Calculated properties

Task: estimate the HSE06 hybrid DFT result for neutral Ca on the Fe site in FeCaO2Cl in C2/m (supercell of 30 atoms) (remark: not the ground state).
Answer: calculated gap between the highest occupied and lowest unoccupied levels 0.700 eV, net μ_spin per cell 24 μB and highest spin moment of any atom 4.049 μB

Q: What does BEEF-vdW give for a neutral Ni-on-P antisite in ZrNi4P2 in P42/mnm (28-atom cell)?
A: The average DOS within approximately ±0.4 eV of the Fermi level is 0.796 states/eV per atom.

Task: estimate the DFT (PBEsol) result for a (001)-oriented Sr5Se4Te surface in I4/m (t_film = 9.4 Å).
Answer: electron affinity (EA) 2.45 eV

Task: estimate the r2SCAN meta-GGA result for A15 RhCr3.
Answer: average DOS within approximately ±0.4 eV of the Fermi level 1.379 states/eV per atom

Q: What does RS-DDH give for a neutral Rb monovacancy in Zn3Rb2O4 in C2/c (supercell of 36 atoms)?
A: The calculated gap between the highest occupied and lowest unoccupied levels is 0.000 eV, the net μ_spin per cell is 1 μB and the highest spin moment of any atom is 0.146 μB.

Q: What does PET-OMAD-S (machine-learned potential) give for Bi2PdY in P4/nmm?
A: The cell volume per atom is 24.3 A^3/atom.

Task: estimate the HISS result for TiSn2S2Se4 in C2/m.
Answer: calculated bandgap energy 0.90 eV

Q: What does HSE06 hybrid DFT give for S-site P (site 1 of 3) in Pt4S4SeTe3 in Cm (1 out of 12) (remark: doubtful: it includes the strain energy of another functional's geometry)?
A: The substitutional energy is 0.15 eV.

Q: What does optB88-vdW give for neutral Mg on the Ca site in Mg2CaAsSb in P3m1 (45 atoms per supercell, pure elements as reference) (remark: doubtful: it includes the strain energy of another functional's geometry)?
A: The formation energy is 1.95 eV.

Task: estimate the r2SCAN meta-GGA result for Au5Ni3 in Cmmm.
Answer: lattice parameter a 7.385 Å, lattice constant b 8.154 Å and c-axis length 3.985 Å

Q: What does optB88-vdW give for a (11-20)-oriented AlPtSr2 surface in R3m (t_film = 6.5 Å) (remark: doubtful: it includes the strain energy of another functional's geometry)?
A: The surface energy is 0.73 J m⁻².

Task: estimate the DFT (PBEsol) result for a neutral Cs vacancy (6-fold site) in Cs3AgF4 in Immm (32-atom cell).
Answer: calculated largest energy gap near the Fermi level 2.334 eV and calculated gap between the highest occupied and lowest unoccupied levels 0.000 eV